Calculated properties

wurtzite Al0.75Sc0.25N with Zr on 6.25% of the cation sites and compensating vacancies on 2.08% of the cation sites ((0001) film at +1% biaxial strain, one quasi-random Al32Sc12Zr3N48 cell, single domain) was studied in DFT-PBEsol (remark: the same calculation in r2SCAN+rVV10 missed its lab check), where its piezoelectric charge constant d$_{33}$,f of a clamped film, perpendicular to the film plane equals 19.05 pm/V.
Pca2₁ HfO$_{2}$ with 6.25% In on cation sites, compensated by vacancies on 1.56% of O sites (coherently strained (001) film, +2% biaxial, disorder represented by one Hf$_{30}$In$_{2}$O$_{63}$ quasirandom cell, single ferroelectric domain, 1-axis long, 3-axis parallel to the fluorite-referenced polarization) was studied in r2SCAN+rVV10 (remark: not checked against measurements), where its piezoelectric charge constant d$_{33}$,f of a clamped film, perpendicular to the film plane equals -4.85 pm/V.
wurtzite Al0.75Sc0.25N with Ga on 16.7% of the cation sites ((0001) film at +1% biaxial strain, one quasi-random Al28Sc12Ga8N48 cell, single domain) was studied in DFT (LDA) (remark: the same calculation in r2SCAN+rVV10 missed its lab check), where its piezoelectric charge constant d$_{33}$,f of a clamped film, perpendicular to the film plane equals 11.44 pm/V.
polar orthorhombic (Pca21) ZrO2 with uncompensated vacancies on 1.56% of the O sites ((001) film at 0% biaxial strain, Zr32O63 cell, single domain, axis 1 the long one and 3 along the polarization as counted from fluorite) was studied in DFT (LDA) (remark: not checked against measurements), where its piezoelectric charge constant d$_{33}$,f of a clamped film, perpendicular to the film plane equals -5.68 pm/V.
Within DFT-r2SCAN, wurtzite GaN with 33.3% Gd on the cation sublattice ((0001)-oriented film at -1% biaxial strain, single Ga$_{32}$Gd$_{16}$N$_{48}$ special quasirandom structure, monodomain) (remark: the same calculation in r2SCAN+rVV10 missed its lab check) is found to have a piezoelectric charge constant d$_{33}$,f of a clamped film, perpendicular to the film plane of 5.33 pm/V.
polar orthorhombic (Pca21) Hf0.5Zr0.5O2 ((111) film at +2% biaxial strain, one quasi-random Hf16Zr16O64 cell, single domain, axis 1 the long one and 3 along the polarization as counted from fluorite) was studied in DFT-PBEsol (remark: not checked against measurements), where its piezoelectric charge constant d$_{33}$,f of a clamped film, perpendicular to the film plane equals -1.10 pm/V.
wurtzite AlN with 8.33% In on the cation sublattice ((0001)-oriented film at -2% biaxial strain, single Al$_{44}$In$_{4}$N$_{48}$ special quasirandom structure, monodomain) was studied in DFT (LDA) (remark: the same calculation in r2SCAN+rVV10 missed its lab check), where its piezoelectric charge constant d$_{33}$,f of a clamped film, perpendicular to the film plane equals 2.89 pm/V.
Within DFT-PBEsol, wurtzite ZnO with 25% Sr on the cation sublattice (0 GPa, Zn$_{36}$Sr$_{12}$O$_{48}$ quasirandom supercell, single configuration, one polar domain) (remark: the same calculation in r2SCAN+rVV10 missed its lab check) is found to have an effective piezoelectric coefficient d33,f of a clamped film along c of 10.17 pm/V.